First-principles data

At the HSE level, a (110) slab of CuAgLa₂ (P4/mmm) (13.1 Å thick) shows a work function φ of 2.84 eV.
According to HSE, a (311) slab of face-centered cubic palladium (10.5 Å thick) has a work function φ of 4.98 eV. In the lab, Pd (Fm-3m) shows a work function of 5.12 eV (given as chemical potential of solid metal).
At the HSE level, a (110) slab of AlCu₄Y₅ (P4/mmm) (7.3 Å thick) shows a work function φ of 3.28 eV.
According to r²SCAN, a (001) slab of V₄SbSe₈ (F4̄3m) (10.2 Å thick) has a work function φ of 5.18 eV.
At the GGA-PBEsol level, the (11-20) surface of LaNiO3 (R-3c) (5.4 Å film) shows a work function φ of 5.36 eV.
According to r2SCAN+rVV10, the (110) surface of Zr2Co3Si4 (Cmce) (9.6 Å film) has a work function φ of 4.47 eV.
According to MGGAC, a (110) slab of AgYCa₂ (P4mm) (12.9 Å thick) has a work function φ of 2.98 eV.
According to GGA-PBEsol, a (110) slab of Al₄NiPtRu₂ (P4/mmm) (6.4 Å thick) has a work function φ of 4.89 eV.
According to r²SCAN, the (11-20) surface of RbIrTe2 (R-3m) (4.1 Å film) (remark: doubtful) has a work function φ of 3.44 eV.
According to GGA-PBEsol, the (10-10) surface of Mg4Pt2PdAu (R-3m) (6.5 Å film) has a work function φ of 4.01 eV.
At the r²SCAN level, a (010) slab of ordered Ta₀.₅Nb₀.₅Ge₂ (C2/m) (10.1 Å thick) shows a work function φ of 4.52 eV.
At the HSE level, a (110) slab of PtMoHf₂Si₂ (Pmc2₁) (10.1 Å thick) shows a work function φ of 4.67 eV.
At the r²SCAN level, the (100) surface of Hf8Sn (I4/mmm) (4.7 Å film) shows a work function φ of 3.57 eV.
At the GGA-PBEsol level, a (112̄0) slab of WRaF₆ (R3̄m) (11.4 Å thick) shows a work function φ of 3.51 eV.
According to HSE, the (010) surface of Sc4CN (C2/m) (4.9 Å film) has a work function φ of 3.14 eV.
According to r²SCAN, a thin (010)-oriented layer of WNb (thickness ≈ 11 Å, indexed as {100} in the underlying cubic cell, Ta substituted for the outermost W) has a work function φ of 3.94 eV.
According to TM, a (110) slab of full-Heusler AlMn₂Ti (4.2 Å thick) (remark: doubtful) has a work function φ of 4.19 eV.
According to r²SCAN, a (101) slab of RuMoV (P4/nmm) (11.5 Å thick) has a work function φ of 3.96 eV.
At the GGA-PBEsol level, the (100) surface of V2In (I4/mmm) (4.7 Å film) shows a work function φ of 3.74 eV.
At the optB86b-vdW level, a (110) slab of ZnIr₂Hf (Fm3̄m) (8.8 Å thick) shows a work function φ of 4.71 eV.
At the GGA-PBEsol level, a (101) slab of MoSi2-type PdTi₂ (I4/mmm) (5.9 Å thick) shows a work function φ of 3.62 eV.
According to r²SCAN, a (100) slab of RuB (ruthenium monoboride) (Immm) (5.8 Å thick) has a work function φ of 4.64 eV.
At the BLYP level, a (100) slab of Ir₃Se₂Te₄ (C2/m) (9.7 Å thick) shows a work function φ of 4.33 eV.
According to EV93, a (001) slab of In₄Pd (P4/nbm) (11.6 Å thick) has a work function φ of 3.23 eV.